Calculated properties

bare Ru(0001), ordered monolayer of the thiol C11H22S (R-SH → RS* + ½ H2, R = undec-10-enyl), 5.29 molecules per nm², 1 per cell by BEEF-vdW on rev-vdW-DF2 geometries (remark: not checked against measurements) => monolayer formation energy per molecule from the uncoated substrate and the vapor (negative values favorable) -2.47 eV, substrate work function before coating 5.23 eV
decomposition of adsorbed CHCNC to adsorbed CHC and adsorbed CN on Al/Ir-terminated IrAl(110) by harmonic transition-state theory on rev-vdW-DF2 (remark: this method missed its lab check on barriers) => log10 kf(200 °C) in s⁻¹ 10.6, log10 kf(300 °C) in s⁻¹ 11.1, log10 kf(400 °C) in s⁻¹ 11.5, log10 of the reverse rate constant in s⁻¹ at 300 °C, per site at unit coverages 7.1